| Crystal | Case | Method | Remark | Result |
|---|---|---|---|---|
| HF-assisted hydrolysis of the B–F bond of [BF3-F]⁻ in aqueous solution | 3 additional explicit waters, 1 M etchant, alternative (not the lowest) path, dissociative mechanism | ωB97M-V/SMD//B3LYP-D4 | this method missed its lab check; rough, as a constrained structure stands in for a saddle | effective activation Gibbs energy at 25 °C (maximum rise above the lowest preceding minimum, reactants included) 150.1 kJ mol⁻¹ |
| reaction AlH(EtCp)* → AlH* + (EtCp)* on Al-terminated Ni2Al3(10-11) | - | optB88-vdW//rev-vdW-DF2 | this method puts whole depositions too far uphill | reaction energy at infinite separation of the adsorbed species -0.80 eV |
| bare Ru(0001) | band of the bend of CH bonded to two C and Ru (mixed with the skeletal bend at Ru bonded to 10 C; skeletal bend at CH bonded to two C and two Ru; the 6th highest in wavenumber of 6 such; one mode per cell) at the reacting site after the step RuCp2 → C10H9Ru* + H* (RuCp2 dissociates at a C-H bond of a ring), 1.0 nm² cell | GGA-PBEsol | such values missed their lab check in r2SCAN+rVV10; the product may have lower forms | harmonic wavenumber 771 cm^-1 |
| rupture of the Si–O linkage of Si(OH)3–OSi(CH3)3 by aqueous HF, as a cluster model of a silylated oxide or low-k film | explicit solvation by 3 further H2O, 1 mol dm⁻³ etchant, by an associative mechanism | ωB97M-V/C-PCM//B3LYP-D4 | this method missed its lab check; the change with temperature is unreliable | log10 k (Eyring, per bond, k in s⁻¹, 80 °C, 1 M etchant) -0.8 |
| amorphous HfO2 with 6.7 OH per nm² | I atom (bonded to Hf of the surface; accepting an H bond from O) of reacted SiI4 (split into I3Si (on O) and I (on Hf)), coverage 0.84 per nm² | HSE06 ΔSCF on r²SCAN+rVV10 geometries | its lab check passed, but had no case like this; one small patch, and a learned potential made the glass; other products may be lower | I 3d5/2 binding energy (referenced to the vacuum level of the adsorbate-free surface, calibrated to one measured line) 622.88 eV |
| Rh(CH2CHCH2)(CO)2 adsorbed on Rh(211) already carrying 7.5 CO adsorbates per square nanometre | A = 1.07 nm² | r²SCAN+rVV10//rev-vdW-DF2 | the same calculation in rev-vdW-DF2 missed its lab check on clean surfaces; the layer rearranges into a higher form than its reference, and a lower one may exist; the slab's lower magnetic state isn't used | adsorption energy ΔE_ads (exothermic negative) -3.30 eV |
| O_i defect in amorphous In-Ga-Zn oxide, cation ratio In:Ga:Zn = 2:1:1 | site mean | DD-PBE0 + transition-state theory with r²SCAN prefactors | a learned potential made the glass; not checked against measurements; it may sooner change its charge at most sites; a lower hop is often missed | log10 of the per-second rate at which the O–O bond moves to another pair of O by its lowest-barrier path, charge state 0, at 100 °C -6.4; log10 of the per-second rate at which the O–O bond moves to another pair of O by its lowest-barrier path, charge state 0, at 250 °C -0.9; log10 of the per-second rate at which the O–O bond moves to another pair of O by its lowest-barrier path, charge state 0, at 400 °C 2.2 |
| gaseous Se(NH2)2 | name: diamidoselenium | binary-encounter-Bethe (BEB) theory on G0W0 levels//ωB97X-D3(BJ) | not checked against measurements | total electron impact ionisation cross-section at 70 eV 10.1 Å²; total electron impact ionisation cross-section at 100 eV 9.69 Å²; total electron impact ionisation cross-section at 200 eV 7.53 Å²; total electron impact ionisation cross-section at 500 eV 4.35 Å²; total electron impact ionisation cross-section at 1000 eV 2.62 Å² |
| unsaturated bond on a Si atom bonded to three other Si atoms, close to the interface of HfSiO4 on Si(001) | 0.5 Å into the Si from interface 2, the lower (001) face of Si against HfSiO4, total charge 0, reaction: Si-H + HF → Si-F + H2 | RPBE + transition-state theory with a kT/h prefactor | one path at one site in one model; not checked against measurements | log10 of the ZPE-corrected forward rate constant in s⁻¹ at 125 °C -1.8; log10 of the ZPE-corrected forward rate constant in s⁻¹ at 400 °C 4.4; log10(k_rev/s⁻¹) with zero-point energy correction at 125 °C -9.4; log10(k_rev/s⁻¹) with zero-point energy correction at 400 °C 0.0 |
| oxygen vacancy with H added, close to the interface between Al2O3 and In-terminated InP(001) | 0.1 Å into the amorphous Al2O3 from interface 1, the upper cation-terminated (001) face of InP against Al2O3 | r²SCAN | one site in one model; includes a wider rearrangement of the stack; a lower structure may be missing; the passivant doesn't stay bonded at the defect; a nearby site is lower; a lower state of another sort isn't counted; not checked against measurements | energy cost of removing the bound H as a free atom with the Fermi energy at the valence band edge E_v of InP 4.62 eV |
| amorphous InGaZnO_x (In/Ga/Zn molar ratio 4/1/1) | In atom (with a share of the trapped electrons; neighbours O at 2.08, 2.09, 2.15 and 2.22 Å; nearest metal In at 3.08 Å; 2.03 Å from the defect) at an O vacancy (charge 0; the missing O was bonded to 4 In; nearest metals In at 1.8 Å, In at 2.0 Å, In at 2.4 Å, In at 2.7 Å and In at 3.6 Å) | LAK ΔSCF on r²SCAN geometries | not checked against measurements; a learned potential made the glass; it may ionize in a larger cell | ΔBE(In 3d) relative to the In mean in the defect-free film -0.31 eV |
| Ir(111)-(2×2)-O (θ = 1/4, fcc sites) | surface Ir atom (bonded to 9 Ir, and to N of the adsorbate; 1.2 Å below the adsorbate-free surface's top heavy atom) beside intact adsorbed MeNH2, adsorbed at a surface density of 0.98 × 10¹⁴ per cm² | r²SCAN on r²SCAN+rVV10 geometries | - | Bader charge on Ir in the ground state 0.12 e; QTAIM charge of Ir in the presence of the core hole, including the hole's charge -0.04 e |